Simulation summary

sinoite (disilicon dinitride oxide), carbon dopant on a silicon site / r2SCAN meta-GGA (remark: this charge state isn't settled) / r<sub>min</sub>(C–N), charge state q = -4 1.51 Å / C off-site displacement, q = -4 1.35 Å